Calculated properties

cubic Rh (rhodium) in Fm3̄m, no. 225, densely packed, square-faceted A step on the (111) facet, vicinal model: unreconstructed (335), single-height steps, terrace width = 8.5 Å
functional: RPBE on rescaled PBEsol geometries
remark: the same calculation in r2SCAN+rVV10 missed its lab check
step formation energy per period: 444 meV
step formation energy per length: 163.4 meV/Å

cubic TiN (titanium nitride) in Fm3̄m, no. 225, close-packed A-type step (square microfacet) on the N-terminated (111) surface, (113) vicinal model, 4.3 Å terrace width, non-reconstructed one-layer step, energetically preferred edge termination in PBEsol halfway between the chemical potential limits, 3-coordinate N as its lowest-coordinated atom, nitrogen deficiency of 0.33 atoms per edge repeat referenced to crystal and terraces
functional: r²SCAN+rVV10 on rescaled PBEsol geometries
remark: this method missed its lab check; the unreconstructed terrace may be unstable against steps
step formation energy per period (chemical potentials midway between the pure elements' limits): -400 meV
step formation energy per length (chemical potentials midway between the pure elements' limits): -133.7 meV/Å
step formation energy per period (Ti-rich, at pure Ti's chemical potential): -1082 meV
step formation energy per period (N-rich, at pure N's chemical potential): 281 meV

MoSi₂ (molybdenum disilicide), [11̄0] step on the (110) surface, C11b structure, unreconstructed, one layer high, from the vicinal (2 2 -1) surface with terraces 15.6 Å wide, third lowest-energy edge termination in PBEsol at midway chemical potentials, whose least coordinated atom is Mo with 5 neighbours, with 1 fewer Si atom per period than the crystal and its terraces would have
functional: DFT (PBEsol)
remark: the same calculation in r2SCAN+rVV10 missed its lab check
step formation energy per period (chemical potentials midway between the pure elements' limits): 1526 meV
step formation energy per length (chemical potentials midway between the pure elements' limits): 338.2 meV/Å
step formation energy per period (Mo-rich, at pure Mo's chemical potential): 1074 meV
step formation energy per period (Si-rich, at pure Si's chemical potential): 1978 meV

hexagonal Ru (ruthenium) in P6₃/mmc, no. 194, [1̄21̄0] step on the (101̄0) surface, one-layer step derived from non-reconstructed vicinal (404̄1), 16.9 Å terraces capped by a narrowly spaced plane pair, second most energetically favorable edge termination at the PBEsol level, its lowest-coordination site being Ru with 6 nearest neighbors
functional: RPBE on rescaled PBEsol geometries
remark: the same calculation in r2SCAN+rVV10 missed its lab check
step formation energy per period: 590 meV
step formation energy per length: 216.1 meV/Å